| Compound | System | Method | Remark | K_VRH [GPa] | Hill-averaged shear modulus [GPa] |
|---|---|---|---|---|---|
| Pca2₁ Hf0.25Zr0.75O2 with 6.25% Gd on cation sites, compensated by vacancies on 1.56% of O sites | stress-free, one quasi-random Zr23Hf7Gd2O63 cell | LDA | not checked against measurements | 219 | 102 |
| polar orthorhombic ZrO2 (space group Pca2_1) with 6.25% of the cations replaced by Mg and 12.5% by Nb | stress-free, one quasi-random Zr26Nb4Mg2O64 cell | r²SCAN | not checked against measurements | 178 | 96 |
| polar orthorhombic (Pca21) HfO2 with S on 6.25% of the anion sites | stress-free, Hf32O60S4 cell | LDA | not checked against measurements | 220 | 93 |
| cation-anion co-doped m-ZrO2 (P21/c), V on 6.25% of cation sites, N on 3.12% of anion sites | stress-free, one quasi-random Zr30V2O62N2 cell | r2SCAN+rVV10 | not checked against measurements | 171 | 87 |
| polar orthorhombic HfO2 (space group Pca2_1) with 3.12% of the cations replaced by Al and 3.12% by P | stress-free, one quasi-random Hf30AlPO64 cell | HSE06 | not checked against measurements; a more distorted form of the stress-free polar phase is lower | 180 | 95 |
| polar orthorhombic (Pca21) HfO2 with Al on 6.25% of the cation sites and H on 3.12% of the anion sites | stress-free, one quasi-random Hf30Al2O62H2 cell | GGA-PBEsol | not checked against measurements | 204 | 103 |
| layered La-doped Pca2₁ HfO2, La on 12.5% of cation sites filling adjacent cation planes ⊥ b in turn, with compensating vacancies on 3.12% of O sites | stress-free, Hf28La4O62 cell | HSE06 | not checked against measurements | 183 | 92 |
| cation-anion co-doped m-Hf0.5Zr0.5O2 (P21/c), Y on 3.12% of cation sites, F on 1.56% of anion sites | stress-free, one quasi-random Zr16Hf15YO63F cell | r2SCAN+rVV10 | not checked against measurements | 179 | 96 |
| Sr-doped polar orthorhombic (Pca2_1) HfO2 with Sr on 3.12% of cation sites, compensating vacancies on 1.56% and uncompensated vacancies on 1.56% of the O sites | stress-free, one quasi-random Hf31SrO62 cell | LDA | not checked against measurements | 222 | 109 |
| cation-anion co-doped m-ZrO2 (P21/c), Y on 6.25% of cation sites, Cl on 3.12% of anion sites | stress-free, one quasi-random Zr30Y2O62Cl2 cell | r2SCAN+rVV10 | not checked against measurements | 165 | 91 |
| Pca21 ZrO2 with Se replacing 3.12% of the anions | stress-free, Zr32O62Se2 cell | GGA-PBEsol | not checked against measurements | 193 | 83 |
| polar orthorhombic (Pca21) ZrO2 with Ge on 6.25% of the cation sites and Sn on 6.25% of the cation sites | stress-free, one quasi-random Zr28Ge2Sn2O64 cell | HSE06 | not checked against measurements; the polar phase is strongly distorted; uncertain, as one strain is very soft | 105 | 46 |
| Si-substituted Pca2₁ Hf0.25Zr0.75O2, 6.25% of cation sites | stress-free, one quasi-random Zr23Hf7Si2O64 cell | r²SCAN | not checked against measurements; a more distorted form of the stress-free polar phase is lower; uncertain, as one strain is very soft | 180 | 78 |
| polar orthorhombic Hf0.5Zr0.5O2 (space group Pca2_1) with 12.5% of the cations replaced by La and 6.25% by Mo | stress-free, one quasi-random Hf13Zr13La4Mo2O64 cell | r²SCAN | not checked against measurements; uncertain, as one strain is very soft | 149 | 73 |
| polar orthorhombic Hf0.5Zr0.5O2 (space group Pca2_1) with 3.12% of the cations replaced by Ga and 3.12% by P | stress-free, one quasi-random Hf15Zr15GaPO64 cell | LDA | not checked against measurements | 211 | 99 |
| polar orthorhombic ZrO2 (space group Pca2_1) with 6.25% of the cations replaced by Y and 6.25% by V | stress-free, one quasi-random Zr28Y2V2O64 cell | GGA-PBEsol | not checked against measurements; uncertain, as one strain is very soft | 182 | 79 |